First-principles data

Q: What does PBEsol give for the (110) surface plane of Zn₂IrTa (space group F4̄3m) (thickness t = 8.7 Å)?
A: The E_vac − E_F is 4.69 eV.

Task: estimate the LDA result for a neutral cadmium vacancy (next to 1 S and 3 Se) in CdMgSSe (space group Pm) (pure-element reservoirs, 32-atom supercell) (remark: doubtful: it includes the strain energy of another functional's geometry).
Answer: ΔE_f 3.72 eV